Simulation summary

Crystal  Case  Theory  Remark  Result
GaAs (F-43m) with Ca on 1.56% of the Ga sites (3.4×10²⁰ cm⁻³)  periodic array of neutral dopants, at the undoped r2SCAN lattice, no spin-orbit coupling  TASK on r2SCAN geometries  not checked against measurements  calculated band gap of the pristine host 1.543 eV
V-substituted 3C-SiC (F-43m) at a doping level of 1.5×10²¹ atoms/cm³ (3.12% of Si lattice positions)  ordered neutral dopants, r2SCAN lattice parameters of the pristine host, site symmetry -42m, spin-orbit coupling neglected  HSE06 on r2SCAN geometries  not checked against measurements  calculated band gap of the pristine host 2.223 eV
Fd-3m germanium host with oxygen impurities at 3.12% occupancy of the Ge site (1.4×10²¹ cm⁻³)  periodic array of neutral dopants, at the undoped r2SCAN lattice, site symmetry mm2, no spin-orbit coupling, conduction band edge taken at L  TASK on r2SCAN geometries  not checked against measurements; the band edge that is followed isn't the host's outermost in this method  calculated band gap of the pristine host 0.786 eV
MgZnO2 (Pmc2₁) containing 6.6×10²⁰ cm⁻³ Sb dopants on Zn sites (Sb occupancy of 3.12% of the Zn sites)  ordered-alloy crystal, periodically repeated neutral dopant, fixed undoped r2SCAN cell, mirror-only (m) site, no spin–orbit coupling  LAK on r2SCAN geometries  not checked against measurements  calculated band gap of the pristine host 2.854 eV
Ge (Fd-3m) with Ti on 3.12% of the Ge sites (1.4×10²¹ cm⁻³)  periodic array of neutral dopants, at the undoped r2SCAN lattice, no spin-orbit coupling, conduction band edge taken at L  HSE06 on r2SCAN geometries  not checked against measurements; the band edge that is followed isn't the host's outermost in this method  calculated band gap of the pristine host 0.733 eV
Mo_Sn-doped Zn2SnO4 (P4122) at 25% site fraction, 3.1×10²¹ Mo/cm³  neutral dopants arranged periodically, fixed undoped r2SCAN cell, without spin-orbit interaction  HSE06 on r2SCAN geometries  not checked against measurements  calculated band gap of the pristine host 3.228 eV
GaAs:Sc (F-43m, N_Sc = 6.9×10²⁰ cm⁻³, 3.12% of Ga sites)  neutral dopants arranged periodically, fixed undoped r2SCAN cell, without spin-orbit interaction  LAK on r2SCAN geometries  not checked against measurements  calculated band gap of the pristine host 1.414 eV; calculated doped-supercell band gap (filled to empty bands, sampled k-points) 1.518 eV
cubic SrTiO3 (Pm-3m) containing 6.2×10²⁰ cm⁻³ substitutional Ta on Ti sites (3.7% site fraction)  neutral dopants arranged periodically, fixed undoped r2SCAN cell, without spin-orbit interaction  r²SCAN  not checked against measurements  calculated band gap of the pristine host 2.279 eV
2H-stacked WS2 (P63/mmc) in which technetium substitutes for 4.17% of the tungsten atoms (impurity density 7.7×10²⁰ cm⁻³)  layered bulk, q = 0 dopants in a periodic supercell, cell fixed at the host r2SCAN+rVV10 lattice, dopant site mm2, spin-orbit coupling not included  r2SCAN on r2SCAN+rVV10 geometries  not checked against measurements  calculated band gap of the pristine host 1.149 eV
heavily selenium-doped AlSb (F-43m, 1.1×10²¹ dopant atoms/cm³ on 6.25% of the antimony sites)  periodically repeated neutral impurity, at the pure host's r2SCAN+rVV10 lattice constants, SOC not included  r²SCAN  not checked against measurements  calculated band gap of the pristine host 1.469 eV
cubic SrTiO3 (Pm-3m) doped with Hf on 12.5% of the Ti sites (2.1×10²¹ cm⁻³)  neutral dopants arranged periodically, fixed undoped r2SCAN cell, without spin-orbit interaction  HSE06 on r2SCAN geometries  not checked against measurements  calculated band gap of the pristine host 3.307 eV
heavily cadmium-doped SiGe (F-43m, 1.5×10²¹ dopant atoms/cm³ on 6.25% of the silicon sites)  long-range-ordered alloy, regularly spaced neutral dopants, constrained to the pristine r2SCAN cell, no SO coupling  r²SCAN  not checked against measurements  calculated band gap of the pristine host 0.774 eV
2H-WSe2 (P63/mmc) with C on 2.08% of the Se sites (6.7×10²⁰ cm⁻³)  bulk layered crystal, periodic array of neutral dopants, at the undoped r2SCAN+rVV10 lattice, no spin-orbit coupling  TASK on r2SCAN+rVV10 geometries  not checked against measurements  calculated band gap of the pristine host 1.395 eV; calculated doped-supercell band gap (filled to empty bands, sampled k-points) 0.824 eV
HfS2 (P-3m1) with Br replacing 2.08% of the S atoms, i.e. 6.2×10²⁰ Br atoms per cm³  ordered uncharged dopants in a bulk layered crystal, r2SCAN+rVV10-optimized lattice of the undoped material, spin-orbit effects ignored  LAK on r2SCAN+rVV10 geometries  not checked against measurements  calculated band gap of the pristine host 1.620 eV
diamond:Tl (Fd-3m host, 1.56% Tl occupancy of the C sites, 2.8×10²¹ dopants per cm³)  neutral dopants arranged periodically, fixed undoped r2SCAN cell, without spin-orbit interaction  HSE06 on r2SCAN geometries  not checked against measurements  calculated band gap of the pristine host 5.295 eV
MgZnO2 (Pmc21) with 12.5% of the Zn sites occupied by Al (2.6×10²¹ cm⁻³)  long-range-ordered alloy, regularly spaced neutral dopants, constrained to the pristine r2SCAN cell, no SO coupling  r²SCAN  not checked against measurements  calculated band gap of the pristine host 2.657 eV
GaP:C (F-43m, N_C = 7.7×10²⁰ cm⁻³, 3.12% of P sites)  neutral dopants arranged periodically, fixed undoped r2SCAN cell, without spin-orbit interaction  TASK on r2SCAN geometries  not checked against measurements  calculated band gap of the pristine host 2.371 eV
magnesium-doped InAlP2 (P-4m2) containing 6.8×10²⁰ cm⁻³ of substitutional Mg_In (6.25% of that sublattice)  long-range-ordered alloy, regularly spaced neutral dopants, constrained to the pristine r2SCAN cell, no SO coupling  r²SCAN  not checked against measurements  calculated band gap of the pristine host 1.919 eV
InGaZnO4 (R3m) with S on 1.56% of the O sites (7.7×10²⁰ cm⁻³)  crystal with Ga and Zn in separate layers, periodic array of neutral dopants, site beside 1 Ga and 3 Zn, at the undoped r2SCAN lattice, site symmetry 3m, no spin-orbit coupling  TASK on r2SCAN geometries  not checked against measurements  calculated band gap of the pristine host 2.672 eV
Fd-3m silicon host with oxygen impurities at 3.12% occupancy of the Si site (1.5×10²¹ cm⁻³)  periodically repeated neutral impurities of C2v symmetry, r2SCAN lattice of the pure host, spin-orbit coupling not included  r²SCAN  not checked against measurements  calculated band gap of the pristine host 0.779 eV
rutile GeO2 (P42/mnm) with Nb at 6.25% of the Ge positions and a dopant density of 2.2 × 10²¹ /cm³  neutral dopants arranged periodically, fixed undoped r2SCAN cell, without spin-orbit interaction  HSE06 on r2SCAN geometries  not checked against measurements  calculated band gap of the pristine host 3.719 eV
ZnSe (F-43m) with Cu on 6.25% of the Zn sites (1.4×10²¹ cm⁻³)  periodic array of neutral dopants, at the undoped r2SCAN lattice, no spin-orbit coupling  HSE06 on r2SCAN geometries  not checked against measurements  calculated band gap of the pristine host 2.377 eV
cubic BN (F-43m) doped with O on 3.12% of the N sites (2.7×10²¹ cm⁻³)  neutral dopants arranged periodically, fixed undoped r2SCAN cell, without spin-orbit interaction  LAK on r2SCAN geometries  not checked against measurements  calculated band gap of the pristine host 5.528 eV
heavily germanium-doped AlAs (F-43m, 1.4×10²¹ dopant atoms/cm³ on 6.25% of the aluminum sites)  neutral dopants arranged periodically, fixed undoped r2SCAN cell, without spin-orbit interaction  HSE06 on r2SCAN geometries  not checked against measurements  calculated band gap of the pristine host 2.085 eV